DFT results

Within ωB97M-V/SMD//B3LYP-D4, the third transition state in the aqueous cleavage of the Ge-Ge bond of GeH2(OH)-GeH3 (a cluster model of germanium) by F⁻ with NH4⁺ (3 further explicit waters, etchant at 1 mol/L, its parts already together, associative path; at this point: H transfer) is found to have an intrinsic atomic orbital charge on the central Ge of 1.22 e and an intrinsic atomic orbital charge on the leaving Ge of -0.09 e.